compound  space group  system  functional  mean atomic volume [Å3/atom]
orthorhombic Ni3Co3FeMn  Cmmm  -  PBEsol  11
Cs2HfBr5I  I4mm  -2% biaxial strain in the (110) plane  HSE06  39
rhombohedral CdIn2CaCl6  R3  -  PBEsol  28
LaNbB4  P6/mmm  -  r2SCAN  11
cubic WCrPb2O6  Fm-3m  under uniaxial strain of -1.6% in the [110] direction  r2SCAN  12
CoPtNi3Al5  P4mm  P4mm order with 18% unlike pairs  PBEsol  12
SrCaO2  R-3m  +2% biaxial strain in the (0001) plane  PET-OMat-S+D3(BJ) (machine-learned potential)  16
trigonal In2Au3PdCa2  P3m1  -  PBEsol+SOC  21
hexagonal NiIrRaSe6  P-6m2  -  PBEsol  25
orthorhombic W3NbSe8  Pmm2  -  r2SCAN+D3(BJ)  21
trigonal MoW2Se4Te2  P3m1  -  rev-vdW-DF2  23
orthorhombic Pd5V  Cmmm  -  r2SCAN  15